Computed values

With HSE06 on r2SCAN geometries, we obtain for a Zn atom (bonded to 6 O at 1.87 to 2.37 Å) in low-density amorphous InGaZnO4 (5.53 g/cm³) (defect-free, melt-quenched sample 5) (remark: such values missed their lab check; a learned potential made the glass) a zinc-67 quadrupolar coupling C_Q of -39.1 MHz.